DFT results

- Si<sub>0.5</sub>Ge<sub>0.5</sub>(100) slab with one Si-bound OH and one Ge-bound H per dimer, alternating between the two sides of the row, surface Si atom (bonded to O and 2 Si, and to I of the adsorbate; 1.6 Å below the adsorbate-free surface's top heavy atom) beside reacted SiH2I2 (split into H2ISi (on Ge) and I (on Si)), coverage 0.82 per nm²: r²SCAN+rVV10 (remark: one random arrangement of the alloy; other products may be lower) bond length Si-O 1.65 Å, shortest bond length Si-Si 2.33 Å, longest bond length Si-Si 2.37 Å, bond length Si-I (to the adsorbate) 2.49 Å
- monoclinic hafnium(IV) oxide (space group P2<sub>1</sub>/c), F–Lu complex (F<sub>O</sub>–Lu<sub>Hf</sub>), charge +1, spin 1/2, on the O site with 3 Hf at a mean 2.08 Å, about C1 symmetry, nucleus: Hf with 7 O at 2.04 to 2.24 Å, 2.15 Å from the atom with the most spin: PBEsol on HSE06 geometries net spin on the atom (in its Voronoi cell) -0.009 electrons
- bixbyite In2O3 (space group Ia-3), Ga on In's site next to N on O's site, in its lowest form at each charge: HSE (remark: the supercell may bias an open shell's anisotropy; its two charges lie on unlike sites or axes; not checked against measurements) transition level above the valence band top at a hydrostatic volume change of -1.5% (0/-1) 2.066 eV, transition level above the valence band top at a hydrostatic volume change of +1.5% (0/-1) 2.036 eV, transition level above the valence band top at -2% biaxial strain in the (001) plane in the most favourable orientation (0/-1) 2.108 eV, transition level above the valence band top at +2% biaxial strain in the (001) plane in the most favourable orientation (0/-1) 2.063 eV, transition level above the valence band top at -1% strain under uniaxial stress along [110] in the most favourable orientation (0/-1) 2.053 eV, transition level above the valence band top at +1% strain under uniaxial stress along [110] in the most favourable orientation (0/-1) 2.063 eV
- bare α-Al2O3(0001), Cl atom (in Cl2OW; bonded to W) of reacted WOCl4 (split into Cl2OW (on Al and O) and 2 × Cl (on Al)), coverage 0.73 per nm²: PBEsol ΔSCF on r²SCAN+rVV10 geometries (remark: not checked against measurements; other products may be lower; less sure, as electrons probably drifted into a level that the hole pulls down) core-level Cl 2p3/2 binding-energy shift (relative to Cl bonded to W in gaseous WOCl4) -1.64 eV